First-principles data

## BiAsO4 in I41/a
DFT-r2SCAN results
magnetization M: 0.0 μB/atom

## Cd7Sb2Te4 in P42/nmc
r²SCAN+rVV10 results
magnetization M: 0.0 μB/atom

## Ba2Sr2O(O2)3 in P4/m
r²SCAN+rVV10 results
magnetization M: 0.0 μB/atom

## YRh2 in Fd-3m
DFT-r2SCAN results
magnetization M: 0.0 μB/atom

## LaAg7Zn5 in Imm2
DFT-r2SCAN results
magnetization M: 0.0 μB/atom

## hexagonal CrCoP in P-62m, No. 189
DFT-r2SCAN results
magnetization M: 0.0 μB/atom

## rhombohedral NdCu4P2 in R-3m, No. 166
DFT-r2SCAN results
remark: 4f moments left out
magnetization M: 0.0 μB/atom

## Rb6Al3H4F11 in P-42m
DFT-r2SCAN results
magnetization M: 0.0 μB/atom

## Sn2O3 in R-3
optB86b-vdW results
magnetization M: 0.0 μB/atom

## Y2Sc3O7 in C2/m
DFT-r2SCAN results
magnetization M: 0.0 μB/atom

## monoclinic WNiPt in P21/m, No. 11
DFT-r2SCAN results
magnetization M: 0.0 μB/atom

## monoclinic TlSr2NbO6 in P21/c, No. 14
DFT-r2SCAN results
magnetization M: 0.0 μB/atom

## orthorhombic Mg3CuAu9Zn7 in Pmmm, No. 47
DFT-r2SCAN results
magnetization M: 0.0 μB/atom

## orthorhombic K2Bi2Ti3O10 in Aea2, No. 41
r²SCAN+rVV10 results
magnetization M: 0.0 μB/atom

## monoclinic NiTi2S4 in P2/m, No. 10
DFT-r2SCAN results
magnetization M: 0.0 μB/atom

## CdGa2SnAs4 in I-42m
HSE06+D3 results
magnetization M: 0.0 μB/atom

## orthorhombic GaAsO4 in Cmcm, No. 63
r²SCAN+rVV10 results
magnetization M: 0.0 μB/atom

## TiAg2Al5 in I4/mmm
DFT-r2SCAN results
magnetization M: 0.0 μB/atom

## tetragonal SrCu2O4 in P4/mnc, No. 128
r²SCAN+U results
magnetization M: 0.0 μB/atom

## tetragonal Ba24Zr2TaMoO32 in P4/mmm, No. 123
DFT-r2SCAN results
remark: the magnetic order is undecided
magnetization M: 0.1 μB/atom

## tetragonal PdPtHg2 in P4/mmm, No. 123
DFT-r2SCAN results
magnetization M: 0.0 μB/atom

## Hf8CuAu3 in P4/mmm
DFT-r2SCAN results
magnetization M: 0.0 μB/atom

## monoclinic BiO2 in C2/c, No. 15
DFT-r2SCAN results
magnetization M: 0.0 μB/atom

## orthorhombic K2MgGeS4 in Fddd, No. 70
r²SCAN+rVV10 results
magnetization M: 0.0 μB/atom

## hexagonal Ca3AuAl3Ge2 in P-62m, No. 189
r²SCAN+rVV10 results
magnetization M: 0.0 μB/atom

## trigonal Ba3Y2Hf2Si16N28 in P3m1, No. 156
DFT-r2SCAN results
magnetization M: 0.0 μB/atom

## orthorhombic Lu2Zn4HfO4S5 in C222, No. 21
DFT-r2SCAN results
magnetization M: 0.0 μB/atom

## monoclinic CsKIn2F6 in Pc, No. 7
DFT-r2SCAN results
magnetization M: 0.0 μB/atom

## monoclinic Na2Ge2O5 in P21/c, No. 14
DFT-HSE06 results
magnetization M: 0.0 μB/atom

## pyrochlore Hg2Sb2O7
DFT-r2SCAN results
magnetization M: 0.0 μB/atom

## BiMg4Se2I in I-4
DFT-r2SCAN results
magnetization M: 0.0 μB/atom

## monoclinic Sc4TiTaC5 in C2, No. 5
DFT-r2SCAN results
remark: the magnetic order is undecided
magnetization M: 0.1 μB/atom